First-principles data

When a Ga atom (bonded to 6 O; to 5 O without the defect; 2.35 Å from the defect) at interstitial H (charge -1; as a hydroxyl; nearest metals Ga at 2.3 Å, Ga at 2.5 Å, In at 2.7 Å, Ga at 2.9 Å and In at 3.1 Å) in amorphous indium gallium oxide with an atomic In:Ga ratio of 1:2 is calculated with r2SCAN (remark: such values missed their lab check; a learned potential made the glass; metals trap two of the electrons, and in HSE06 such forms are almost never as stable as charge +1), the NQCC C_Q for Ga-71 is 10.3 MHz and the quadrupole asymmetry parameter η is 0.61.

When Pca2₁ ZrO$_{2}$ (coherent with the (111) plane of the polar phase at +3% biaxial strain, in its own most stable orientation) is calculated with r2SCAN (remark: not checked against measurements), the relative energy with respect to the ferroelectric Pca2_1 film is 0.0 meV per formula unit.

When the reaction [C6H6N]* + Mo(CO)6 → [C6H6N]Mo(CO)5* + CO at a full inhibitor layer of aniline (bound by aniline + OH* → C6H6N* + H2O; 4.5 per nm²) on amorphous Al$_{2}$O$_{3}$ film surface with an areal OH density of 7.2/nm² (at a gas pressure of 10 Pa, in a 1.11 nm² simulation cell) is calculated with transition-state theory on r2SCAN+rVV10 (remark: not checked against measurements; from a constrained structure, not a true saddle; one patch of a glass that a learned potential made; the slab has a lower form; with estimated vibrations), the Arrhenius parameter E$_{a}$ for the rate constant from the adsorbed state at 250 °C is 6.13 eV, the log10 of the prefactor of the reaction from the adsorbed state in s⁻¹ at 250 °C is 12.3, the decadic logarithm of the rate coefficient in s⁻¹ for reaction out of the adsorbed state at 250 °C is -46.8 and the log10 of the reactive sticking probability at 250 °C is -60.9.

When AlN (wurtzite), Mg content 16.7% and Hf content 16.7% of cation sites ((0001) film, ε$_{xx}$ = ε$_{yy}$ = -1%, single SQS cell (Al$_{32}$Mg$_{8}$Hf$_{8}$N$_{48}$), single ferroelectric domain) is calculated with r2SCAN (remark: not checked against measurements), the stiffness matrix element C11 is 323 GPa, the stiffness matrix element C12 is 145 GPa, the stiffness matrix element C13 is 120 GPa, the stiffness matrix element C33 is 260 GPa and the stiffness matrix element C44 is 94 GPa.